Simulation summary

Calculations on Y2AlSi [No. 38] (spin-orbit: if heavy) with r2SCAN meta-GGA yield a ρ_ph(300 K) along the best-conducting direction (r2SCAN, SOC-corrected where applicable) of 18.48 micro-ohm cm, a ρ_max/ρ_min over directions (r2SCAN, SOC-corrected where applicable) of 7.94, a phonon-limited resistivity at 77 K from the Ziman formula (r2SCAN, including any spin-orbit correction) of 5.18 micro-ohm cm, a relative increase in electron-phonon resistivity with temperature at 300 K in r²SCAN (spin-orbit correction included, if any) of 0.375 % per K, a τ_Drude (300 K, r2SCAN, SOC-corrected where applicable) of 13.2 fs and a ħω_p (r2SCAN, incl. any SOC correction) of 3.15 eV.

Calculations on TlSbO2 [No. 57] with Meep, on r²SCAN with the gap of HSE06 yield a wire-grid polarizer extinction ratio at 248 nm of 48.8 dB and a wire-grid polarizer transmittance at 248 nm of 42 %.

With DFT (PBEsol), we obtain for Ca2Y6SbSe7 [Fm-3m] a bulk modulus of 75 GPa.

With r²SCAN+rVV10, we obtain for Al2TeSe [No. 160] a D_calc of 3.84 g cm⁻³, an energy above the convex hull of competing phases of 51 meV per atom and an energy of cohesion of 3.76 eV/atom.